{"formula": "NaInS2", "sg": "R-3m", "xc": "DFT (PBE)", "remark": "doubtful", "lowest zone-centre optic mode frequency (negative when imaginary) [cm-1]": 146.4}
{"formula": "Hg2SSe", "sg": "P3m1", "xc": "DFT-LDA", "lowest zone-centre optic mode frequency (negative when imaginary) [cm-1]": 20.85}
{"formula": "hcp Ru", "sg": "P6₃/mmc, hexagonal", "case": "(11-20) biaxial strain, ε = -1.2%", "xc": "DFT (PBEsol)", "lowest zone-centre optic mode frequency (negative when imaginary) [cm-1]": 212.0}
{"formula": "HfZrGe₂O₈", "sg": "I-4m2, tetragonal", "xc": "MACE-MPA-0 (machine-learned potential)", "lowest zone-centre optic mode frequency (negative when imaginary) [cm-1]": 114.2}
{"formula": "InSbSe₂Te", "sg": "R3m, rhombohedral", "xc": "PET-OMAD-S+D3(BJ) (machine-learned potential)", "lowest zone-centre optic mode frequency (negative when imaginary) [cm-1]": 61.42}
{"formula": "BeZn3Te4", "sg": "P3m1", "xc": "PET-OMat-S (machine-learned potential)", "lowest zone-centre optic mode frequency (negative when imaginary) [cm-1]": 33.15}
{"formula": "Sn₂CGe", "sg": "Cm, monoclinic", "xc": "PET-MAD-S 1.6 (machine-learned potential)", "lowest zone-centre optic mode frequency (negative when imaginary) [cm-1]": 51.65}
{"formula": "InAlPBi", "sg": "Pmm2, orthorhombic", "xc": "DFT (PBE)", "lowest zone-centre optic mode frequency (negative when imaginary) [cm-1]": 47.03}
{"formula": "InGaN₂", "sg": "P-4m2, tetragonal", "case": "uniaxially strained by +4.5% along [001], zero transverse strain", "xc": "DFT (PBEsol)", "lowest zone-centre optic mode frequency (negative when imaginary) [cm-1]": 141.0}
{"formula": "anatase HfO2", "sg": "I41/amd", "case": "+1% biaxial strain in the (001) plane, other dimensions held", "xc": "DFT (PBEsol)", "lowest zone-centre optic mode frequency (negative when imaginary) [cm-1]": 113.9}
{"formula": "Zn₂SeTe", "sg": "P3m1, trigonal", "xc": "DFT (PBE)", "lowest zone-centre optic mode frequency (negative when imaginary) [cm-1]": 45.14}
{"formula": "Ga₅PAs₂Sb₂", "sg": "Cm, monoclinic", "xc": "MACE-MPA-0 (machine-learned potential)", "lowest zone-centre optic mode frequency (negative when imaginary) [cm-1]": 50.07}
{"formula": "SnHgSeTe", "sg": "R3m, rhombohedral", "xc": "rVV10", "lowest zone-centre optic mode frequency (negative when imaginary) [cm-1]": 57.39}
{"formula": "HfSi₄C₅", "sg": "R3m, rhombohedral", "xc": "PET-OMat-S (machine-learned potential)", "lowest zone-centre optic mode frequency (negative when imaginary) [cm-1]": 66.72}
{"formula": "KMgAs", "sg": "P4/nmm", "case": "+1.5% biaxial strain in the (100) plane", "xc": "PW91", "lowest zone-centre optic mode frequency (negative when imaginary) [cm-1]": 92.97}
{"formula": "InAl₃", "sg": "P-6m2, hexagonal", "case": "constrained to the CdAl₃ lattice", "xc": "PET-MAD-S 1.6 (machine-learned potential)", "lowest zone-centre optic mode frequency (negative when imaginary) [cm-1]": 28.42}
{"formula": "trigonal Se", "case": "(10-10) biaxial strain, ε = -0.8%", "xc": "PBEsol+D3(BJ)", "lowest zone-centre optic mode frequency (negative when imaginary) [cm-1]": 128.8}
{"formula": "Mg₆CdZnO₈", "sg": "C2/m, monoclinic", "xc": "MACE-MPA-0 (machine-learned potential)", "lowest zone-centre optic mode frequency (negative when imaginary) [cm-1]": 90.52}
{"formula": "Ga₂Al₅As₅Sb₂", "sg": "R3m, rhombohedral", "xc": "DFT (PBEsol)", "lowest zone-centre optic mode frequency (negative when imaginary) [cm-1]": 32.39}
{"formula": "dhcp Al", "sg": "P63/mmc", "xc": "DFT (PBEsol)", "lowest zone-centre optic mode frequency (negative when imaginary) [cm-1]": 84.71}
{"formula": "B20 RuGe", "sg": "P213", "xc": "PET-OMat-S (machine-learned potential)", "lowest zone-centre optic mode frequency (negative when imaginary) [cm-1]": 107.1}
{"formula": "SrCaFeTaO₆", "sg": "F-43m, cubic", "xc": "MACE-MPA-0 (machine-learned potential)", "lowest zone-centre optic mode frequency (negative when imaginary) [cm-1]": -188.5}
{"formula": "Co₃Cu₃Al₂", "sg": "Fmmm, orthorhombic", "xc": "MACE-MPA-0 (machine-learned potential)", "lowest zone-centre optic mode frequency (negative when imaginary) [cm-1]": 37.44}
{"formula": "MgZnO₂", "sg": "P-6m2, hexagonal", "case": "+0.8% strain applied along the [0001] axis", "xc": "rigid-ion Morse (force field)", "lowest zone-centre optic mode frequency (negative when imaginary) [cm-1]": 220.6}
{"formula": "L10 FeNi", "case": "-3% strain applied along the [110] axis", "xc": "PET-OMat-S (machine-learned potential)", "lowest zone-centre optic mode frequency (negative when imaginary) [cm-1]": 192.2}
{"formula": "TiMo", "sg": "Cmmm, orthorhombic", "case": "[100], [010] shear strain component = +2.4%", "xc": "AM05", "lowest zone-centre optic mode frequency (negative when imaginary) [cm-1]": 177.4}
{"formula": "HfNb₄N₅", "sg": "I4/m, tetragonal", "xc": "PET-OMAD-S (machine-learned potential)", "lowest zone-centre optic mode frequency (negative when imaginary) [cm-1]": 99.05}
{"formula": "B₂NAs", "sg": "P-4m2, tetragonal", "case": "(110) biaxial strain, ε = -1%", "xc": "MACE-MPA-0+D3(BJ) (machine-learned potential)", "remark": "doubtful: it relaxed to a cell whose proportions differ from the given one's by over 8%", "lowest zone-centre optic mode frequency (negative when imaginary) [cm-1]": 308.8}
{"formula": "MoSe₂", "sg": "R3m, rhombohedral", "case": "constrained to the MoS₂ lattice", "xc": "rev-vdW-DF2", "lowest zone-centre optic mode frequency (negative when imaginary) [cm-1]": 177.2}
{"formula": "CdHg3Se4", "sg": "P-43m", "case": "-0.5% biaxial strain in the (001) plane", "xc": "r2SCAN meta-GGA", "lowest zone-centre optic mode frequency (negative when imaginary) [cm-1]": 11.72}
{"formula": "TaTe4", "sg": "P4/mcc", "xc": "DFT (PBEsol)", "lowest zone-centre optic mode frequency (negative when imaginary) [cm-1]": 53.19}
{"formula": "Pt₂LaZn", "sg": "P4/mmm, tetragonal", "xc": "DFT (PBE)", "lowest zone-centre optic mode frequency (negative when imaginary) [cm-1]": 53.24}